Calculated properties

Ce-doped polar orthorhombic ZrO2 (Pca2₁) with Ce on 3.12% of cation sites, stress-free, one quasi-random Zr31CeO64 cell | r²SCAN | mean static dielectric constant at fixed strain 26.5 | static dielectric constant along the long a axis at fixed strain 22.4 | constant-strain static dielectric constant, b-axis component 28.6 | low-frequency dielectric constant along [001], the polar axis, at constant strain 28.6
t-HfO2:Ba (P42/nmc) with 3.12% Ba on the cation sublattice and 1.56% charge-compensating V_O on the O sublattice, clamped to the polar phase's (111) plane at -3% biaxial strain, in its own lowest orientation, one quasi-random Hf31BaO63 cell | r2SCAN+rVV10 (remark: this method missed its lab check; the tetragonal cell is distorted, and is tetragonal only on average) | mean static dielectric constant at fixed strain 25.1 | static permittivity normal to the film at fixed strain, with its fourfold axis at about 55° to the film's normal 29.1 | lowest principal static dielectric constant at constant strain 19.6 | median principal value of the static relative permittivity tensor, constant strain 26.1 | largest principal static ε_r at constant strain 29.6
tetragonal (P42/nmc) ZrO2 with Ca on 3.12% of the cation sites and compensating vacancies on 1.56% of the O sites, clamped to the polar phase's (111) plane at +1% biaxial strain, in its own lowest orientation, one quasi-random Zr31CaO63 cell | PBEsol (remark: the same calculation in r2SCAN+rVV10 missed its lab check) | mean static dielectric constant at fixed strain 56.2 | static permittivity normal to the film at fixed strain, with its fourfold axis at about 55° to the film's normal 38.2 | lowest principal static dielectric constant at constant strain 21.0 | median principal value of the static relative permittivity tensor, constant strain 50.9 | largest principal static ε_r at constant strain 96.7
Sc-doped polar orthorhombic (Pca2_1) Hf0.5Zr0.5O2 with Sc on 6.25% of cation sites, compensating vacancies on 1.56% and uncompensated vacancies on 1.56% of the O sites, stress-free, one quasi-random Hf15Zr15Sc2O62 cell | r2SCAN+rVV10 (remark: not checked against measurements) | mean static dielectric constant at fixed strain 22.9 | mean optical dielectric constant 5.06 | static dielectric constant along the long a axis at fixed strain 20.0 | constant-strain static dielectric constant, b-axis component 23.9 | low-frequency dielectric constant along [001], the polar axis, at constant strain 24.7